Relaxed structures from a DFT study of Sc(Me-amd)3 adsorbed on Al/Sc-terminated Al3Sc(111) precovered with 3.4 C2H5 per nm²

They can include metastable forms and reference structures, such as a clean host or a free molecule. Learned potentials proposed many of the starting structures, and made any amorphous part.

A slab (Al84C26H62N6Sc29), relaxed in rev-vdW-DF2 with the first 56 atoms held:
207
Lattice="15.3199 0 0 -7.66 13.2674 0 0 0 30" pbc="T T F"
Sc 0 0 6
Al 7.66 0 6
Al 2.736 0.948 6
Al 10.396 0.948 6
Sc 5.471 1.895 6
Al 13.131 1.895 6
Al 0.547 2.843 6
Al 8.207 2.843 6
Al 3.283 3.791 6
Sc 10.943 3.791 6
Al -1.641 4.738 6
Al 6.019 4.738 6
Sc 1.094 5.686 6
Al 8.754 5.686 6
Al -3.83 6.634 6
Al 3.83 6.634 6
Al -1.094 7.581 6
Sc 6.566 7.581 6
Al 1.641 8.529 6
Al 9.301 8.529 6
Sc -3.283 9.477 6
Al 4.377 9.477 6
Al -0.547 10.424 6
Al 7.113 10.424 6
Al -5.471 11.372 6
Sc 2.189 11.372 6
Al -2.736 12.32 6
Al 4.924 12.32 6
Al 6.019 0.316 8.364
Al 13.678 0.316 8.364
Al 1.094 1.264 8.364
Sc 8.754 1.264 8.364
Al 3.83 2.211 8.364
Al 11.49 2.211 8.364
Sc -1.094 3.159 8.364
Al 6.566 3.159 8.364
Al 1.641 4.107 8.364
Al 9.301 4.107 8.364
Sc 4.377 5.054 8.364
Al 12.037 5.054 8.364
Al -0.547 6.002 8.364
Al 7.113 6.002 8.364
Al 2.189 6.95 8.364
Sc 9.848 6.95 8.364
Al -2.736 7.897 8.364
Al 4.924 7.897 8.364
Sc 0 8.845 8.364
Al 7.66 8.845 8.364
Al -4.924 9.793 8.364
Al 2.736 9.793 8.364
Al -2.189 10.74 8.364
Sc 5.471 10.74 8.364
Al 0.547 11.688 8.364
Al 8.207 11.688 8.364
Sc -4.377 12.636 8.364
Al 3.283 12.636 8.364
Sc 11.993 0.641 10.734
Al 4.932 3.462 10.708
Al -0.002 4.421 10.741
Sc 7.666 4.385 10.737
Sc -2.144 6.33 10.721
Al 8.207 7.227 10.747
Sc 3.315 8.246 10.742
Al -1.689 9.164 10.715
Al 6.076 9.176 10.723
Al 1.096 10.076 10.737
Sc 8.785 10.091 10.735
Al 3.851 11.094 10.714
Sc -1.129 11.991 10.716
Al 1.62 12.931 10.746
Al 4.364 0.655 10.776
Al 7.157 1.54 10.792
Al -0.572 1.57 10.783
Al 9.86 2.523 10.763
Sc 2.2 2.567 10.758
Al 12.603 3.459 10.774
Al 2.765 5.382 10.829
Al 10.413 5.37 10.785
Al 5.459 6.32 10.751
Al 0.562 7.279 10.829
Al -4.385 8.181 10.823
Al -3.854 11.111 10.791
Al 6.544 11.994 10.823
Al -6.037 12.988 10.789
Al 4.535 9.601 12.92
Al -0.542 10.308 12.926
Al 0.434 2.8 13.037
Al 5.906 4.738 12.964
Al -5.505 11.521 13.032
Al 13.144 1.922 13.143
Al -1.67 4.651 13.056
Al 8.777 5.705 13.106
Al -3.778 6.626 13.098
Sc 2.216 11.268 13.076
Al 0.071 13.169 13.102
Al 2.797 0.966 13.188
Sc 5.563 1.913 13.153
Al 8.218 2.765 13.195
Sc 1.106 5.668 13.207
Al 3.873 6.723 13.184
Sc 6.536 7.555 13.177
Al 1.683 8.537 13.207
Sc -3.343 9.539 13.168
Al 7.135 10.403 13.155
Al 4.904 12.281 13.187
Sc 10.93 3.745 13.267
Al 3.319 3.808 13.332
Al 9.3 8.465 13.289
Al -2.716 12.356 13.283
Sc 15.27 0.01 13.383
Al -1.091 7.621 13.353
Al 10.37 0.874 13.533
C 2.02 9.647 15.041
C 7.12 2.748 15.073
C 2.332 4.434 15.141
C 4.805 7.087 15.111
C 10.015 9.08 15.144
H 2.84 10.409 15.065
C -2.57 11.378 15.14
H 1.291 4.068 15.244
C -0.422 6.884 15.231
H -2.513 10.265 15.227
H 5.076 1.788 15.27
H 6.94 3.803 15.342
H 2.293 5.539 15.286
H -0.136 5.814 15.301
H 6.919 6.514 15.333
H 6.654 8.301 15.322
H -4.288 9.511 15.252
H 9.346 9.939 15.335
H -1.535 11.667 15.397
H 8.102 2.49 15.512
N 10.612 3.345 15.479
H 10.763 5.425 15.479
H 4.459 6.125 15.52
H 4.146 7.871 15.516
H 2.535 8.784 15.499
N 10.561 1.028 15.6
C 6.216 7.32 15.644
H 0.459 7.452 15.567
H 0.486 11.07 15.679
H 2.523 12.251 15.717
N 15.068 0.008 15.778
Sc 12.902 0.661 15.849
H 6.456 0.809 15.84
C 6.094 1.843 15.754
H -1.493 4.144 15.824
H 5.072 9.868 15.889
H -4.58 11.768 15.895
H 0.841 1.775 15.992
H -2.443 6.489 15.974
H 0.037 9.393 15.955
C 0.887 10.09 15.974
H 1.834 0.324 16.195
C 10.403 2.264 16.198
C 10.532 4.618 16.187
C -1.563 7.093 16.24
H 10.709 7.333 16.246
H 8.945 7.488 16.227
N 5.76 11.811 16.224
C -3.534 11.914 16.202
H 3.112 2.753 16.296
C 3.126 3.853 16.322
H 4.184 4.16 16.297
H -1.893 8.145 16.258
C 9.886 8.058 16.28
H -3.394 12.996 16.349
C 2.321 13.148 16.317
C 0.842 0.758 16.408
C 7.029 12.104 16.391
H 1.226 13.233 16.429
H 9.52 4.815 16.588
H 6.265 7.353 16.745
C 5.157 10.598 16.714
H 5.839 2.205 16.765
C -1.285 3.768 16.838
N 13.42 2.472 16.973
H -0.183 3.744 16.964
H 11.258 4.675 17.018
H 1.23 10.172 17.023
H 7.84 10.24 17.115
H 4.133 10.807 17.061
H -6.31 11.579 17.083
H -3.396 11.42 17.181
H 2.706 4.173 17.294
H -1.261 6.822 17.269
H 9.928 8.549 17.271
C 7.964 11.32 17.273
H 2.775 12.991 17.31
H 0.717 0.837 17.505
H 5.708 10.127 17.545
C 9.982 2.384 17.643
H -1.685 4.506 17.555
H 9.035 2.943 17.712
N 12.717 0.672 18.088
H 9.854 1.421 18.14
C 13.345 1.849 18.15
H 10.736 2.958 18.204
H 7.744 11.528 18.335
H 4.409 12.182 19.005
C 4.988 13.083 19.248
H -0.813 3.3 19.274
C 13.931 2.382 19.433
H 5.982 12.741 19.605
H -0.732 1.629 19.892
H 12.149 0.304 20.107
H 13.131 2.591 20.161

A slab (Al84C26H62N6Sc29), relaxed in rev-vdW-DF2 with the first 56 atoms held:
207
Lattice="15.3199 0 0 -7.66 13.2674 0 0 0 30" pbc="T T F"
Sc 0 0 6
Al 7.66 0 6
Al 2.736 0.948 6
Al 10.396 0.948 6
Sc 5.471 1.895 6
Al 13.131 1.895 6
Al 0.547 2.843 6
Al 8.207 2.843 6
Al 3.283 3.791 6
Sc 10.943 3.791 6
Al -1.641 4.738 6
Al 6.019 4.738 6
Sc 1.094 5.686 6
Al 8.754 5.686 6
Al -3.83 6.634 6
Al 3.83 6.634 6
Al -1.094 7.581 6
Sc 6.566 7.581 6
Al 1.641 8.529 6
Al 9.301 8.529 6
Sc -3.283 9.477 6
Al 4.377 9.477 6
Al -0.547 10.424 6
Al 7.113 10.424 6
Al -5.471 11.372 6
Sc 2.189 11.372 6
Al -2.736 12.32 6
Al 4.924 12.32 6
Al 6.019 0.316 8.364
Al 13.678 0.316 8.364
Al 1.094 1.264 8.364
Sc 8.754 1.264 8.364
Al 3.83 2.211 8.364
Al 11.49 2.211 8.364
Sc -1.094 3.159 8.364
Al 6.566 3.159 8.364
Al 1.641 4.107 8.364
Al 9.301 4.107 8.364
Sc 4.377 5.054 8.364
Al 12.037 5.054 8.364
Al -0.547 6.002 8.364
Al 7.113 6.002 8.364
Al 2.189 6.95 8.364
Sc 9.848 6.95 8.364
Al -2.736 7.897 8.364
Al 4.924 7.897 8.364
Sc 0 8.845 8.364
Al 7.66 8.845 8.364
Al -4.924 9.793 8.364
Al 2.736 9.793 8.364
Al -2.189 10.74 8.364
Sc 5.471 10.74 8.364
Al 0.547 11.688 8.364
Al 8.207 11.688 8.364
Sc -4.377 12.636 8.364
Al 3.283 12.636 8.364
Sc 12.062 0.616 10.697
Al 7.103 1.58 10.709
Sc 2.186 2.558 10.688
Al 4.911 3.486 10.747
Al 10.426 5.36 10.727
Sc -2.167 6.265 10.698
Al 0.526 7.219 10.736
Al 8.163 7.266 10.685
Sc 3.232 8.225 10.678
Al -3.87 11.043 10.723
Al 3.846 11.056 10.723
Al 1.649 12.905 10.733
Al 4.303 0.588 10.787
Al -0.547 1.596 10.796
Al 9.792 2.462 10.8
Al 12.587 3.442 10.765
Al -0.013 4.381 10.804
Sc 7.662 4.424 10.813
Al 2.734 5.389 10.778
Al 5.432 6.296 10.822
Al -4.395 8.159 10.821
Al -1.662 9.145 10.782
Al 6.025 9.167 10.765
Al 1.051 10.078 10.791
Sc 8.746 10.088 10.845
Sc -1.14 12.007 10.806
Al 6.572 12.007 10.786
Al -6.043 12.963 10.789
Al 8.85 5.879 12.945
Al 4.407 9.479 12.927
Al 7.811 0.075 13.029
Al -1.061 7.564 13.017
Al 10.445 0.843 13.073
Al 2.658 1.03 13.132
Sc 5.465 1.865 13.055
Al 0.574 2.857 13.144
Sc 10.844 3.747 13.103
Al -3.775 6.555 13.119
Al 3.792 6.671 13.082
Al -5.437 11.531 13.117
Al 4.932 12.226 13.122
Al 13.057 1.938 13.158
Al 3.354 3.817 13.159
Sc 6.589 7.611 13.18
Al 1.591 8.562 13.198
Sc -3.27 9.517 13.172
Al -0.649 10.398 13.214
Sc 2.177 11.296 13.164
Al -2.848 12.431 13.229
Sc 15.254 0.046 13.34
Al 8.163 2.81 13.287
Sc 1.08 5.678 13.271
Al 9.413 8.499 13.287
Al 7.047 10.405 13.328
Al 6.023 4.709 13.391
Al -1.692 4.672 13.556
C 5.441 0.143 15.04
H 5.742 1.223 15.111
H 10.331 2.954 15.093
C 9.268 3.301 15.054
C 2.02 9.575 15.092
C 6.411 5.564 15.249
C -5.141 8.948 15.192
C 6.898 9.281 15.162
C -1.575 10.124 15.151
H 9.269 4.378 15.303
H 6.442 6.671 15.331
H 7.464 8.329 15.264
H -4.093 9.315 15.266
H -2.576 10.577 15.305
H 3.11 11.486 15.306
H -1.274 12.9 15.303
H 2.88 8.972 15.422
H 1.32 11.66 15.356
H 7.422 5.244 15.548
N 0.605 5.771 15.514
N -1.483 4.744 15.594
H 2.588 6.435 15.596
H 1.124 9.136 15.554
H 9.602 9.817 15.551
H 7.6 9.984 15.646
H -0.919 10.901 15.587
C 2.167 10.991 15.644
N 15.008 0.201 15.741
H 5.003 8.328 15.712
Sc -0.702 2.448 15.786
H 2.885 3.055 15.846
H 11.902 3.981 15.795
H 10.505 6.869 15.792
H -2.32 8.175 15.834
H -0.573 8.258 15.753
H 4.98 10.09 15.826
H -5.919 13.144 15.846
H 10.871 0.652 15.917
H 3.526 0.517 15.978
H 8.557 1.45 15.989
H 4.366 5.351 15.99
C -1.467 8.852 16.002
C 5.612 9.203 15.992
N 12.934 1.01 16.104
C 8.556 2.536 16.181
C -0.475 5.472 16.199
C 10.054 7.791 16.194
H -3.548 12.133 16.244
C -3.234 13.186 16.165
H 7.504 2.849 16.265
C 12.566 4.669 16.337
C 5.39 5.084 16.289
C 1.724 6.341 16.27
C 13.805 0.064 16.381
H 5.413 3.986 16.386
H 12.053 5.643 16.385
H 8.999 7.557 16.411
H 8.465 11.738 16.363
C -6.818 12.842 16.391
C 11.602 1.023 16.662
H 1.506 7.349 16.66
H 2.2 11.024 16.746
H 11.313 2.057 16.899
C 2.568 2.957 16.895
N 1.13 2.833 16.951
H 4.833 0.219 17.148
H 2.017 5.695 17.113
H -1.436 9.085 17.084
H 5.819 9.122 17.076
H 9.031 2.711 17.165
H 10.545 8.02 17.158
H 3.09 2.082 17.324
H 5.575 5.516 17.29
H 6.583 11.404 17.255
H 2.939 3.848 17.435
H 12.699 4.28 17.359
H 4.887 11.908 17.41
C 5.924 12.262 17.416
H -6.708 13.158 17.446
H 11.493 0.427 17.583
C -0.677 5.897 17.633
H -1.623 6.449 17.733
N -0.804 2.56 18.037
H 0.129 6.543 17.991
C 0.525 2.664 18.128
H -0.741 5.015 18.288
H 6.136 12.669 18.419
H 12.649 2.204 18.888
C 13.696 2.316 19.2
H 1.994 1.736 19.397
C 1.299 2.59 19.419
H 1.919 3.493 19.539
H 13.969 1.394 19.751
H -1.595 3.149 19.93
H 0.649 2.492 20.294

A slab (Al84C26H62N6Sc29), relaxed in rev-vdW-DF2 with the first 56 atoms held:
207
Lattice="15.3199 0 0 -7.66 13.2674 0 0 0 30" pbc="T T F"
Sc 0 0 6
Al 7.66 0 6
Al 2.736 0.948 6
Al 10.396 0.948 6
Sc 5.471 1.895 6
Al 13.131 1.895 6
Al 0.547 2.843 6
Al 8.207 2.843 6
Al 3.283 3.791 6
Sc 10.943 3.791 6
Al -1.641 4.738 6
Al 6.019 4.738 6
Sc 1.094 5.686 6
Al 8.754 5.686 6
Al -3.83 6.634 6
Al 3.83 6.634 6
Al -1.094 7.581 6
Sc 6.566 7.581 6
Al 1.641 8.529 6
Al 9.301 8.529 6
Sc -3.283 9.477 6
Al 4.377 9.477 6
Al -0.547 10.424 6
Al 7.113 10.424 6
Al -5.471 11.372 6
Sc 2.189 11.372 6
Al -2.736 12.32 6
Al 4.924 12.32 6
Al 6.019 0.316 8.364
Al 13.678 0.316 8.364
Al 1.094 1.264 8.364
Sc 8.754 1.264 8.364
Al 3.83 2.211 8.364
Al 11.49 2.211 8.364
Sc -1.094 3.159 8.364
Al 6.566 3.159 8.364
Al 1.641 4.107 8.364
Al 9.301 4.107 8.364
Sc 4.377 5.054 8.364
Al 12.037 5.054 8.364
Al -0.547 6.002 8.364
Al 7.113 6.002 8.364
Al 2.189 6.95 8.364
Sc 9.848 6.95 8.364
Al -2.736 7.897 8.364
Al 4.924 7.897 8.364
Sc 0 8.845 8.364
Al 7.66 8.845 8.364
Al -4.924 9.793 8.364
Al 2.736 9.793 8.364
Al -2.189 10.74 8.364
Sc 5.471 10.74 8.364
Al 0.547 11.688 8.364
Al 8.207 11.688 8.364
Sc -4.377 12.636 8.364
Al 3.283 12.636 8.364
Sc 2.167 2.537 10.643
Sc 12.078 0.649 10.703
Al 7.068 1.578 10.691
Al 10.384 5.374 10.721
Sc -2.183 6.286 10.708
Al 8.189 7.246 10.704
Sc 3.281 8.23 10.714
Al -3.824 11.05 10.73
Al 6.58 12.037 10.743
Al 1.682 12.924 10.74
Al -6.018 12.961 10.738
Al 4.343 0.602 10.828
Al -0.545 1.609 10.771
Al 9.818 2.459 10.789
Al 4.9 3.523 10.829
Al 12.6 3.454 10.754
Al -0.022 4.406 10.794
Sc 7.649 4.408 10.81
Al 2.723 5.381 10.784
Al 5.444 6.347 10.767
Al 0.533 7.233 10.764
Al -4.407 8.149 10.793
Al -1.661 9.137 10.76
Al 6.032 9.19 10.78
Al 1.043 10.083 10.811
Sc 8.755 10.101 10.814
Al 3.844 11.06 10.792
Sc -1.103 12.005 10.818
Al 7.785 0.146 12.953
Sc 10.885 3.744 13.049
Al 1.551 8.391 13.013
Al -5.365 11.526 13.037
Al 4.991 12.301 13.035
Al 10.457 0.857 13.126
Al 2.703 1.009 13.056
Al 0.546 2.817 13.092
Al 3.177 3.818 13.059
Al 8.767 5.846 13.053
Al 11.483 6.516 13.1
Al -1.127 7.624 13.13
Sc 0.016 0.007 13.236
Sc 5.466 1.939 13.179
Al 8.28 2.774 13.188
Al -1.745 4.664 13.199
Al 3.833 6.602 13.153
Sc 6.578 7.662 13.171
Al 9.414 8.476 13.191
Sc -3.321 9.463 13.176
Al 4.294 9.513 13.178
Al 7.054 10.405 13.214
Sc 2.166 11.287 13.221
Al 6.012 4.787 13.296
Sc 0.993 5.636 13.345
Al -0.567 10.411 13.301
Al -2.726 12.346 13.369
Al 13.114 1.888 13.585
H 4.792 3.222 15.126
C 9.061 3.352 15.063
C 5.777 3.736 15.121
H 10.085 3.796 15.141
C -5.026 8.946 15.11
C 6.887 9.41 15.129
C 3.466 9.985 15.128
C 0.246 11.003 15.148
C 5.278 0.146 15.185
H 4.794 1.146 15.215
H 6.539 2.962 15.32
H 8.429 4.213 15.349
H 5.727 7.519 15.26
H 2.435 9.657 15.33
H -3.228 10.214 15.28
H 1.239 11.498 15.258
H 6.347 0.321 15.396
H -2.897 8.444 15.355
H -0.435 11.826 15.414
N 15.062 0.084 15.499
H 7.504 7.329 15.482
H 9.949 7.987 15.543
H 4.049 9.113 15.484
H 9.632 9.742 15.481
H 7.832 9.782 15.548
H 6.102 10.076 15.514
H -6.255 12.083 15.531
N 13.362 1.668 15.634
C -3.627 9.232 15.641
H 2.806 1.919 15.68
Sc -0.414 3.502 15.75
C 6.649 8.007 15.677
H 9.41 1.317 15.814
H 11.622 2.799 15.775
N 0.62 5.568 15.75
H 4.84 11.548 15.839
H 3.172 12.077 15.784
H 2.687 5.295 15.879
H 0.578 8.954 15.862
N -1.614 5.35 16.022
C 3.807 11.198 16.003
C 8.932 2.257 16.133
H 11.635 5.147 16.086
C 14.148 0.697 16.222
H 4.989 5.466 16.206
C 0.128 9.901 16.205
H -4.041 12.396 16.207
C -6.977 12.512 16.24
H 7.875 2.019 16.333
C 5.763 4.69 16.322
H 2.172 6.929 16.336
C 12.178 2.088 16.398
H 6.729 5.206 16.436
C 1.904 5.859 16.403
C -0.505 5.965 16.407
H -0.932 9.683 16.408
C -2.984 12.655 16.379
H 11.508 1.242 16.613
C -2.885 5.649 16.649
H -3.117 6.727 16.636
H -2.437 11.72 16.565
C 2.661 2.283 16.709
H -3.586 9.327 16.739
H 6.475 7.99 16.765
H 7.845 11.678 16.766
N 1.286 2.686 16.859
H 3.371 3.118 16.873
H -6.412 13.105 16.981
H 9.378 2.56 17.097
H 3.683 10.971 17.08
H 0.6 10.176 17.166
H 12.436 2.596 17.341
H 5.564 4.153 17.268
H -2.93 13.249 17.31
H 2.945 1.468 17.398
H 1.912 5.553 17.466
H -1.334 7.601 17.519
C -0.484 6.908 17.577
H 0.44 7.491 17.635
C 13.964 0.331 17.676
H -2.928 5.31 17.7
H 6.04 12.53 17.756
N -0.475 3.384 18.047
C 0.791 2.963 18.067
H 14.907 0.47 18.225
H 13.19 0.914 18.178
H -0.597 6.333 18.51
H -2.227 3.886 19.066
H 2.605 3.282 19.179
C 1.62 2.813 19.319
C -1.178 3.642 19.282
H 1.806 1.747 19.529
H -0.766 4.494 19.861
H -1.188 2.766 19.961
H 1.137 3.256 20.195

A slab (Al84C26H62N6Sc29), relaxed in rev-vdW-DF2 with the first 56 atoms held:
207
Lattice="15.3199 0 0 -7.66 13.2674 0 0 0 30" pbc="T T F"
Sc 0 0 6
Al 7.66 0 6
Al 2.736 0.948 6
Al 10.396 0.948 6
Sc 5.471 1.895 6
Al 13.131 1.895 6
Al 0.547 2.843 6
Al 8.207 2.843 6
Al 3.283 3.791 6
Sc 10.943 3.791 6
Al -1.641 4.738 6
Al 6.019 4.738 6
Sc 1.094 5.686 6
Al 8.754 5.686 6
Al -3.83 6.634 6
Al 3.83 6.634 6
Al -1.094 7.581 6
Sc 6.566 7.581 6
Al 1.641 8.529 6
Al 9.301 8.529 6
Sc -3.283 9.477 6
Al 4.377 9.477 6
Al -0.547 10.424 6
Al 7.113 10.424 6
Al -5.471 11.372 6
Sc 2.189 11.372 6
Al -2.736 12.32 6
Al 4.924 12.32 6
Al 6.019 0.316 8.364
Al 13.678 0.316 8.364
Al 1.094 1.264 8.364
Sc 8.754 1.264 8.364
Al 3.83 2.211 8.364
Al 11.49 2.211 8.364
Sc -1.094 3.159 8.364
Al 6.566 3.159 8.364
Al 1.641 4.107 8.364
Al 9.301 4.107 8.364
Sc 4.377 5.054 8.364
Al 12.037 5.054 8.364
Al -0.547 6.002 8.364
Al 7.113 6.002 8.364
Al 2.189 6.95 8.364
Sc 9.848 6.95 8.364
Al -2.736 7.897 8.364
Al 4.924 7.897 8.364
Sc 0 8.845 8.364
Al 7.66 8.845 8.364
Al -4.924 9.793 8.364
Al 2.736 9.793 8.364
Al -2.189 10.74 8.364
Sc 5.471 10.74 8.364
Al 0.547 11.688 8.364
Al 8.207 11.688 8.364
Sc -4.377 12.636 8.364
Al 3.283 12.636 8.364
Sc 12.075 0.613 10.745
Al -0.526 1.58 10.748
Al 7.07 1.563 10.723
Sc 2.216 2.509 10.733
Al 12.568 3.456 10.718
Sc 7.694 4.401 10.739
Al 2.705 5.351 10.738
Al 10.419 5.365 10.734
Sc -2.156 6.304 10.736
Al 8.168 7.247 10.728
Sc 3.316 8.201 10.729
Al -1.656 9.14 10.725
Sc 8.791 10.088 10.734
Al 3.816 11.039 10.722
Al -3.807 11.052 10.742
Sc -1.059 11.984 10.749
Al -6.039 12.933 10.719
Al 1.67 12.945 10.739
Al 4.338 0.574 10.832
Al 9.806 2.458 10.813
Al 4.942 3.472 10.77
Al -0.037 4.368 10.84
Al 5.432 6.257 10.836
Al 0.57 7.255 10.76
Al -4.423 8.145 10.81
Al 6.043 9.152 10.757
Al 1.052 10.046 10.806
Al 6.527 11.938 10.808
Al 7.683 0.171 13.028
Al 8.762 5.842 13.041
Al 10.415 0.865 13.137
Al 13.116 2.064 13.081
Sc 10.851 3.783 13.096
Al 3.27 3.944 13.072
Al 6.02 4.659 13.129
Al 11.498 6.546 13.128
Al -1.117 7.758 13.086
Al 1.646 8.47 13.103
Sc -3.39 9.46 13.108
Al 4.358 9.651 13.075
Al 7.124 10.356 13.109
Sc 2.087 11.366 13.111
Al -5.499 11.533 13.073
Al -2.752 12.206 13.126
Sc 7.556 13.256 13.109
Sc 5.364 1.866 13.243
Al 0.549 2.747 13.152
Sc 0.986 5.677 13.242
Sc 6.457 7.569 13.238
Al 2.671 0.946 13.293
Al 8.155 2.863 13.336
Al -1.699 4.744 13.31
Al 3.787 6.641 13.271
Al 9.242 8.528 13.309
Al -0.621 10.435 13.382
Al 4.857 12.323 13.37
C 3.64 1.364 15.139
C 9.157 3.366 15.133
C -5.095 9.031 15.113
C 5.886 12.858 15.148
H 14.571 0.048 15.203
H 10.209 3.756 15.193
C -0.775 5.213 15.178
C 4.662 7.151 15.152
H -4.068 9.479 15.195
C 0.391 11 15.154
H 1.431 11.422 15.206
H 5.815 0.96 15.27
H 0.924 6.626 15.343
H 5.373 2.715 15.408
H 1.397 4.876 15.407
H 6.811 6.716 15.41
H 6.419 8.485 15.357
H 9.57 9.863 15.431
H 12.897 0.418 15.495
H 2.937 2.112 15.547
H 8.556 4.23 15.476
H -1.514 5.957 15.526
H 3.952 7.932 15.48
H -0.234 11.854 15.48
H 3.352 0.384 15.557
H -1.042 4.239 15.626
H 4.341 6.197 15.606
C 5.041 1.677 15.651
C 0.606 5.612 15.691
C 6.05 7.484 15.691
H 9.613 1.342 15.86
H 10.79 7.056 15.895
H 0.952 9.033 15.944
H 6.538 10.909 15.913
C 9.052 2.238 16.172
C 10.147 7.911 16.162
C 0.315 9.891 16.215
C 5.849 11.726 16.186
H 8.004 1.93 16.32
H 9.119 7.526 16.255
H -0.715 9.514 16.321
H 4.84 11.291 16.264
H -6.067 12.281 16.452
H 3.896 4.238 16.596
H 5.099 1.583 16.746
H -2.758 11.915 16.688
H 0.655 5.672 16.789
H 6.087 7.534 16.791
H 6.271 4.331 16.941
H 9.45 2.555 17.152
H 10.461 8.269 17.158
H 0.644 10.254 17.204
H -4.937 11.107 17.166
H 6.138 12.089 17.188
H 0.353 1.048 17.404
C -5.614 11.936 17.399
C 3.556 4.338 17.649
H 2.471 4.157 17.653
C -2.696 12.081 17.784
H 3.717 5.396 17.942
C 6.426 4.357 18.033
H -6.436 11.559 18.026
H -1.656 12.362 18.009
C -4.902 13.072 18.083
H 7.485 4.161 18.238
N -3.573 13.136 18.241
H -2.885 11.105 18.274
H 6.187 5.382 18.362
C 0.665 0.964 18.464
N 4.184 3.4 18.541
N 2.097 0.842 18.608
C 5.512 3.372 18.718
H 0.107 0.115 18.905
H 0.329 1.875 18.979
H 7.915 1.86 18.983
N 5.919 2.393 19.528
Sc 3.876 1.54 19.666
C 7.308 2.174 19.854
H 7.795 3.065 20.294
H 7.373 1.369 20.601
H -2.619 11.763 21.191
N 4.13 0.337 21.49
H 2.533 4.339 21.45
N 3.217 2.38 21.577
C -2.807 12.468 22.013
C 2.919 3.644 22.209
C 3.813 1.389 22.251
H -1.825 12.733 22.45
H 3.806 4.121 22.67
H -3.377 11.92 22.786
H 2.146 3.554 22.996
C 4.141 1.498 23.718
H 5.007 2.166 23.859
H 4.386 0.525 24.157
H 3.301 1.939 24.273
